the clean Cu(111) surface with adsorbed CH3CO2H (1.14 intact molecules per nm²) was studied in r²SCAN+rVV10, where its shortest bond from adsorbate O to surface Cu equals 2.07 Å, its largest Δd(C-O) on adsorption equals -0.038 Å, its largest Δd(O-H) on adsorption equals 0.027 Å and its largest C-C bond length change upon adsorption equals -0.004 Å.